At the r2SCAN+rVV10 level, rhombohedral CrMn3Te8 in R-3m shows a Mn atomic magnetic moment μ(Mn) of 3.56 Bohr magnetons and a Cr atomic magnetic moment μ(Cr) of 2.99 Bohr magnetons.

At the r2SCAN meta-GGA level, Ba2YIrO6 in Fm-3m shows a free-carrier plasma energy without interband screening of 1.86 eV, a lowest-energy plasmon of 0.98 eV, a width Δ(ħω) of the transparency band above the plasmon of 1.23 eV, a solar-weighted absorptance of an optically thick sample of 79 %, a luminous transmittance T_lum for a 10 nm thin film of 81 % and an average interband ε₂ between 800 and 2500 nm of 0.26.

At the r2SCAN meta-GGA level, V4Fe3Ru2 in P-3m1 shows a bulk modulus of 198 GPa.

According to r2SCAN meta-GGA, tetragonal PdCdF4 in I4/mcm has an electron DOS mass m_de of 8.5 m0, an effective density of states in the conduction band at room temperature of 6.2e+20 cm^-3, a gap to the next-higher conduction band of 0.00 eV, a hole effective mass m_h* of 11 m0, a valence-band density-of-states effective mass of 15 m0 and a valence-band effective DOS at room temperature of 1.4e+21 cm^-3.

According to r2SCAN meta-GGA, rhombohedral NpRb6O6 in R-3 has a size of the spin moment per neptunium atom with spin-orbit interaction included of 0.98 Bohr magnetons and a total spin magnetization with SOC of 0.95 μB per formula unit.

At the r2SCAN + spin-orbit coupling level, NaTlSO4 in P31c shows a valence-band spin splitting of 1 meV, a spin splitting Δ_CB of 0.00 meV and a conduction-band spin-splitting constant α of 0.07 eV Å.

According to r2SCAN+rVV10, cubic La3CBi in Pm-3m has a lanthanum 5d density of states at the Fermi energy per eV per lanthanum atom of 0.91, a lanthanum 4f density of states at the Fermi energy per eV per lanthanum atom of 0.13, a carbon 2p density of states at the Fermi energy per eV per carbon atom of 0.22, a bismuth 6s density of states at the Fermi energy per eV per bismuth atom of 0.015 and a bismuth 6p density of states at the Fermi energy per eV per bismuth atom of 0.094.

According to r2SCAN meta-GGA, ZrTi2Fe9 in R-3m has a mean Bader charge on zirconium atoms of 1.60 e, a mean Bader charge on titanium atoms of 1.28 e and a mean Bader charge on iron atoms of -0.46 e.